scalar-relativistic ωB97M-V gives an isolated pair of neutral V and Ga atoms (lowest electronic state found, relative to the separate atoms) (remark: not checked against measurements) a pair potential V(r) at r = 2 Å of 0.267 eV and a pair potential V(r) at r = 2.2 Å of -0.661 eV. scalar-relativistic LDA gives a pair of neutral Rh and Pt atoms in vacuum (lowest electronic state found, relative to the separate atoms) (remark: not checked against measurements; lacks spin-orbit coupling, which matters here) a pair potential V(r) at r = 1.1 Å of 152.1 eV, a pair potential V(r) at r = 1.2 Å of 93.40 eV, a pair potential V(r) at r = 1.3 Å of 56.96 eV, a pair potential V(r) at r = 1.4 Å of 33.35 eV, a pair potential V(r) at r = 1.5 Å of 18.36 eV and a pair potential V(r) at r = 1.6 Å of 8.937 eV.